Computed values

monoclinic Ca2LaO6Ta (space group C2/m) by r2SCAN meta-GGA -> lowest optical phonon at the zone centre (negative if imaginary) -37.26 cm⁻¹, mean electronic relative permittivity 4.116, long-wavelength refractive index (mean over directions) 2.029
trigonal F6LiRu (space group P312) by PBEsol+U -> lowest optical phonon at the zone centre (negative if imaginary) 109.7 cm⁻¹
rhombohedral AsCdPPb (space group R3m) by r2SCAN meta-GGA (remark: metallic, and in good metals electrons carry most of the heat; the lattice part leaves out scattering by electrons, so may be too high) -> lowest optical phonon at the zone centre (negative if imaginary) 39.22 cm⁻¹, mean lattice thermal conductivity at 300 K 9.914 W/(m K), lattice thermal conductivity across the c axis at 300 K 11.88 W/(m K), lattice thermal conductivity along the c axis at 300 K 5.976 W/(m K), mean lattice thermal conductivity at 300 K with a single isotope of each element 10.04 W/(m K)
orthorhombic Ir5Tl (space group Cmmm) by PET-OMat-S (machine-learned potential) -> lowest optical phonon at the zone centre (negative if imaginary) 55.84 cm⁻¹
rhombohedral AsCuSeSi (space group R3m), with the lattice vectors of CuSiAsS by DFT (PBEsol) -> lowest optical phonon at the zone centre (negative if imaginary) 45.05 cm⁻¹
tetragonal cesium tetrachlorozincate (Cs2ZnCl4) (space group I4/mmm) by PBEsol+D3(BJ) -> lowest optical phonon at the zone centre (negative if imaginary) 51.23 cm⁻¹
tetragonal AlHfIr2Sr (space group I-4m2) by PET-MAD-S 1.6 (machine-learned potential) -> lowest optical phonon at the zone centre (negative if imaginary) 109.2 cm⁻¹
tetragonal AlCuNbRh (space group P4mm) by PET-MAD-S 1.6 (machine-learned potential) -> lowest optical phonon at the zone centre (negative if imaginary) 124.8 cm⁻¹
hexagonal AsCa2Cu2Sb (space group P-6m2), (10-10) biaxial strain, ε∥ = +2.4%, ε⊥ = 0 by DFT (PBEsol) -> lowest optical phonon at the zone centre (negative if imaginary) 59.54 cm⁻¹
vacancy-ordered double perovskite cesium zirconium bromide by rev-vdW-DF2 -> lowest optical phonon at the zone centre (negative if imaginary) 39.79 cm⁻¹
tetragonal Pt3TaZn2 (space group P4/mmm), with the lattice vectors of VPt3Zn2 by HSE06 hybrid DFT -> lowest optical phonon at the zone centre (negative if imaginary) 65.37 cm⁻¹
tetragonal SbSn7 (space group I-42m) by r2SCAN meta-GGA -> lowest optical phonon at the zone centre (negative if imaginary) 14.73 cm⁻¹
rhombohedral magnesium cyanamide (MgCN2) (space group R-3m), +3% strain applied along the [0001] axis by DFT (PBEsol) -> lowest optical phonon at the zone centre (negative if imaginary) 244.4 cm⁻¹, mean lattice thermal conductivity at 300 K 23.26 W/(m K), lattice thermal conductivity across the c axis at 300 K 20.45 W/(m K), mean lattice thermal conductivity at 300 K with a single isotope of each element 24.13 W/(m K)
Na2CdI4 (space group Cmmm) by PBEsol+D3(BJ) -> lowest optical phonon at the zone centre (negative if imaginary) 36.13 cm⁻¹, mean electronic relative permittivity 4.263, long-wavelength refractive index (mean over directions) 2.065
CdAlNO (space group Pmc21), on the lattice of ZnAlNO by r2SCAN meta-GGA -> lowest optical phonon at the zone centre (negative if imaginary) 73.83 cm⁻¹, mean electronic relative permittivity 4.470, long-wavelength refractive index (mean over directions) 2.114
cubic In3Mg (space group Pm-3m) by PET-OMAD-S (machine-learned potential) -> lowest optical phonon at the zone centre (negative if imaginary) 63.62 cm⁻¹
WZ indium phosphide, uniaxial ε_[11-20] = -2.4%, ε⊥ = 0 by r2SCAN meta-GGA -> lowest optical phonon at the zone centre (negative if imaginary) 51.57 cm⁻¹
cubic MnPd7 (space group Fm-3m), with the lattice vectors of MnFe7 by r2SCAN meta-GGA -> lowest optical phonon at the zone centre (negative if imaginary) 121.3 cm⁻¹
tetragonal lithium peroxide (LiO) (space group P42/mnm), under 20 GPa by DFT (PBEsol) -> lowest optical phonon at the zone centre (negative if imaginary) -161.1 cm⁻¹
MgZn3Se2Te2 (space group P3m1), -3.6% biaxial strain in the (0001) plane by HSE06 hybrid DFT -> lowest optical phonon at the zone centre (negative if imaginary) 29.32 cm⁻¹
orthorhombic CSi2Sn (space group Fmm2), (010) biaxial strain, ε∥ = +3%, ε⊥ = 0 by DFT (PBEsol) -> lowest optical phonon at the zone centre (negative if imaginary) 125.6 cm⁻¹
tetragonal strontium thioaluminate (SrAl2S4) (space group I422) by r²SCAN+D3(BJ)-ATM -> lowest optical phonon at the zone centre (negative if imaginary) 63.77 cm⁻¹, mean electronic relative permittivity 4.287, long-wavelength refractive index (mean over directions) 2.071, birefringence (extraordinary less ordinary index) 0.104
orthorhombic Au2Pd3Zr (space group Cmmm), +2% biaxial strain parallel to (001) by r2SCAN meta-GGA -> lowest optical phonon at the zone centre (negative if imaginary) 69.29 cm⁻¹
monoclinic Ag2Ga2SSeTe2 (space group C2) by HSE06 hybrid DFT -> lowest optical phonon at the zone centre (negative if imaginary) 29.51 cm⁻¹